Computed values

With r2SCAN, we obtain for TiMoN₂ in Pmmn a minimum swap energy ΔE_swap over pairs of unlike atoms of 0.38 eV.
Calculations on the (010) surface of K2NaInSb2 in Cmce with r2SCAN yield an ionization potential (IP) of 2.52 eV.
With HSE06, we obtain for Sr₃Ga₂O₆ in R3̄ a calculated band gap E_g of 4.44 eV.
Calculations on Y2RhSi2 in C2/m (no spin) with r2SCAN+rVV10 yield an atomic volume of 19.5 Å3/atom.
With r2SCAN, we obtain for the copper divanadate (210) surface in Fdd2 (remark: may be polar) an E_surf of 0.59 J/m2.
Calculations on the (001) surface of Pt2Cu2Be in I4/mmm (slab: large) with RPBE yield a H₂O adsorption energy (RPBE) of -0.11 eV, a NH₃ adsorption energy (RPBE) of -0.35 eV and a ΔE_H₂O* − ΔE_NH₃* calculated with RPBE of 0.237 eV.
Calculations on the (001) surface of Cu3Sn in Cmcm with r2SCAN yield an E_surf of 1.01 J/m2.
With DD-r2SCANH, we obtain for zincblende aluminum monophosphide a smallest vertical gap relative to the band gap E_g, both from DD-r2SCANH of 2.05 eV.